First-principles data

Formula; Space group; System; Method; Remark; Result
MFM capacitor at V = 0 (film: Pca21 ZrO₂ (111), both electrodes: Ru (0001)); -; 6 cation planes thick, hcp Ru strained to fit the film, abrupt single-domain model, polarization counted from cubic fluorite, with 1 O removed for each outermost cation at its top interface, polarized away from the top interface; HSE06 band edges on the r2SCAN+rVV10 line-up; this method missed its lab check; "electron barrier (interface that the polarization points away from) 1.82 eV; electron barrier (interface that the polarization points toward) 2.22 eV; hole barrier (interface that the polarization points away from) 3.68 eV; hole barrier (interface that the polarization points toward) 3.28 eV"
excess sulfur atom in a-W₂N; -; mean across models, occupation ½ of the energetically most favourable site, ideal triplet S₂ gas; RPBE on rescaled r2SCAN geometries; "not checked against measurements; a site's energy may be too low, if the glass itself settled; a cell of the glass isn't fully settled; a most stable site has a host atom moved to another place, and a lower one may have been missed; the glass itself settled at a site, which makes this unsure; a learned potential made the glass"; "log10 of the gas pressure in bar (25 °C) -32.1; log10 of the gas pressure in bar (100 °C) -23.6; log10 of the gas pressure in bar (400 °C) -8.5"
Ta₂AlC; P6₃/mmc, No. 194; silver atom occupying an aluminum lattice site (Ag_Al); optB86b-vdW on r2SCAN geometries; not checked against measurements; solution energy (against bulk Ag and bulk Al) 1.12 eV
clean Co(0001); -; ordered monolayer of the thiol C11H22S (R-SH → RS* + ½ H2, R = undec-10-enyl), molecules packed at 4.76 per nm², 1 to a cell; BEEF-vdW on rev-vdW-DF2 geometries; "not checked against measurements; uncertain by about 0.2 μB"; change in the ferromagnetic slab's spin moment on coating -0.5 μB per molecule